clean Mo(110) surface, band of the Si-H stretch of SiH bonded to four Mo (one mode per cell) at the reacting site after the step SiH3* → SiH2* + H* (earlier: SiH4 dissociates at its bond to H), 1.1 nm² supercell by DFT-PBEsol (remark: the product may have lower forms) → mean length of the stretching bonds 1.501 Å
alpha-quartz O$_2$Si (space group P3$_2$21), carbon–potassium complex (C$_{\mathrm{Si}}$–K$_{\mathrm{i}}$), minimum-energy configuration at every charge state by DD-r2SCAN (remark: not checked against measurements) → transition level above valence band (+1/0) 7.01 eV
amorphous In-Zn oxide (In:Zn = 5:1), O atom (bonded to 4 In; to 3 In without the defect; 3.26 Å from the defect) at an O vacancy (charge +2; the missing O was bonded to 3 In and 1 Zn; nearest metals Zn at 2.1 Å, In at 2.4 Å, In at 2.5 Å, In at 2.6 Å and In at 3.1 Å) by DFT-r2SCAN (remark: not checked against measurements; a learned potential made the glass; without the cell's charged background, about 0.2 eV higher per unit of positive charge; with the core hole its sign may differ) → initial-state O 1s binding-energy shift (relative to its element's mean in the defect-free film) -0.12 eV, initial-state O 1s binding-energy shift (relative to the same atom without the defect) 0.32 eV
clean (1$\bar{1}$02) face of Al$_2$O$_3$ in the alpha phase, surface Al atom (bonded to 5 O, and to N of the adsorbate; 0.2 Å below the adsorbate-free surface's top heavy atom) beside intact adsorbed aniline, areal coverage of 0.82 per square nanometer by r2SCAN+rVV10 → shortest bond length Al-O 1.79 Å, longest bond length Al-O 2.04 Å, bond length Al-N (to the adsorbate) 2.06 Å
amorphous Ga-Zn oxide (Ga:Zn = 1:1), O atom (neighbours Ga at 1.84 Å (which has 4 O), Ga at 1.93 Å (5 O), Zn at 2.02 Å (4 O); 2.47 Å from the defect) at an O vacancy with one H 2.4 Å away (charge -1; as H on metal; the missing O was bonded to 1 Ga and 2 Zn; the metals nearest to the vacant site are Ga at 1.4 Å, Zn at 1.6 Å, Zn at 1.7 Å, Ga at 3.3 Å and Ga at 3.4 Å) by r2SCAN ΔSCF (remark: not checked against measurements; a learned potential made the glass; metals trap two of the electrons; without the cell's charged background, about 0.2 eV higher per unit of positive charge) → core-level O 1s binding-energy shift (relative to its element's mean in the defect-free film) -0.75 eV
bare Ir(111) surface, ordered monolayer of the phosphonic acid C11H25O3P (R-PO(OH)2 → RPO3H* + ½ H2, R = undecyl), molecular coverage 5.24 nm⁻², 1 per periodic cell by rev-vdW-DF2 (remark: this kind of calculation missed its lab check) → monolayer thickness (from the uncoated surface's top atom to the molecules', not counting H) 15.8 Å
the aqueous cleavage of the Ge-Ge bond of GeH2(OH)-GeH3 (a cluster model of germanium) by acid hydrolysis with H3O⁺, 3 further explicit waters, etchant at 1 mol/L, direct path with no adduct by r2SCAN-D4/SMD//B3LYP-D4 (remark: this method missed its lab check; probably too high, as the hydronium must stay beside the bond; ωB97M-V's barriers for Ge and SiGe are far above those from measured etch rates) → Gibbs energy barrier at 25 °C (largest rise from the reactants or any minimum reached first) 173.4 kJ/mol, log10 of the Eyring rate per bond in s⁻¹ (25 °C, 1 mol/L of etchant) -17.6
a Si dangling bond (backed by three Si) with added CH3 near the interface of SiO2 on Si0.75Ge0.25(001) strained to Si, 0.8 Å into the Si0.75Ge0.25 from interface 2 by DFT-HSE06 (remark: one site in one model; the site was built around H, so may be tight; a lower structure may be missing; its depth differs with its charge; not checked against measurements) → binding energy (positive if bound) relative to a free CH3 radical (charge 0 before and after) 2.34 eV, binding energy (positive if bound) relative to a free CH3 radical (Fermi level at the VBM of Si0.75Ge0.25) 2.34 eV, binding energy (positive if bound) relative to a free CH3 radical (Fermi level at mid-gap of Si0.75Ge0.25) 2.34 eV, binding energy (positive if bound) relative to a free CH3 radical (Fermi level at the CBM of Si0.75Ge0.25) 2.11 eV
parallel bilayer of GaSe-type AlSe on GaSe in AbbA CaaC stacking, stacking sequence read from the bottom up, capital letters denote anions, lattice-matched by strain by optB86b-vdW (remark: not checked against measurements) → electrostatic potential step (vacuum above minus below) 48.6 mV, interlayer shear mode of rigid layers 14.3 cm-1, interlayer breathing mode of rigid layers 27.4 cm-1
monoclinic HfO$_2$, tin–tin complex (Sn$_{\mathrm{Hf}}$–Sn$_{\mathrm{Hf}}$), charge -1, spin 1/2, about C1 symmetry, nucleus: O with 2 Hf at 2.01 to 2.10 Å and 1 Sn at 2.06 Å, 2.06 Å from the atom with the most spin by r2SCAN on HSE06 geometries (remark: this charge is never the stable one) → quadrupole coupling eQVzz/h of ¹⁷O -1.99 MHz, net spin on the atom (in its Voronoi cell) 0.058 electrons
gaseous SnH2(tBu), name: (tert-butyl)dihydridotin by binary-encounter-Bethe (BEB) theory on G0W0 levels//ωB97X-D3(BJ) (remark: not checked against measurements) → electron energy at the peak of the ionization cross section 64 eV
zincite (OZn), lead incorporated on the zinc sublattice (Pb$_{\mathrm{Zn}}$), zero net charge by r2SCAN + T-matrix (remark: not checked against measurements) → lowest resonant phonon-scattering frequency (sharp or broad, from the scattering phase shifts) 1.4 THz
monoclinic O$_2$Zr (space group P2$_1$/c), aluminum–chlorine complex (Al$_{\mathrm{Zr}}$–Cl$_{\mathrm{O}}$), charge -1, spin 1/2, on the O site with 3 Zr at a mean 2.09 Å, about C1 symmetry, nucleus: O with 4 Zr at 2.12 to 2.30 Å, 2.12 Å from the atom with the most spin by DFT-HSE06 → principal ¹⁷O hyperfine value (smallest in size) 6.48 MHz, principal ¹⁷O hyperfine value (middle in size) 8.97 MHz, principal ¹⁷O hyperfine value (largest in size) -11.9 MHz, core-polarization part of the isotropic ¹⁷O hyperfine coupling 3.07 MHz
SiHCl$_3$* → SiHCl$_2$* + Cl* on Ru/Si-terminated CsCl-type RuSi(110) with 12.3 O/nm² preadsorbed, 0.97 nm² surface supercell by RPBE//rev-vdW-DF2 (remark: the layer has a lower arrangement that the search missed; the barrier may be too high, as the path starts above the reactants' lowest state; the surface itself rearranges; counts from the reactant's rearranged layer; the top may be too high, as its layer is in a higher form than the reactant's; the search may have missed a lower arrangement of the layer; may include a further rebuilding of the surface; the clean surface's value is doubtful; it binds differently on the clean surface) → energy of the transition state less that on the clean surface, both relative to the gas 2.47 eV
ordered Mg$_{0.25}$Zn$_{0.75}$Se (space group P$\bar{4}$3m), iron incorporated on the magnesium sublattice (Fe$_{\mathrm{Mg}}$), alloy with an ordered atomic arrangement by r2SCAN with HSE06 band edges (remark: a charge may not be stable; this method missed its lab check) → lowest stable charge -1 e
Ru(0001)-(2×2) with 0.25 ML of O in hcp sites, Cl atom (bonded to Nb; one of 2 alike) of intact adsorbed NbCl5, areal coverage of 0.99 per square nanometer by r2SCAN on r2SCAN+rVV10 geometries → Bader charge of Cl (ground state) -0.51 e, Bader charge of Cl (with the core hole, counting its charge) 0.02 e, adsorbate's gain of Bader electrons with the core hole (which overstates the charge transfer) 0.88, range of the initial-state Cl 2p3/2 shifts over the like atoms (highest less lowest) 0.09 eV